Computed values

Compound	Space group	Case	Method	Average DOS within approximately ±0.2 eV of the Fermi level [states/eV per atom]
orthorhombic CN₂Zr₃(010) surface	Immm	9.2 Å thick film	r2SCAN meta-GGA	0.226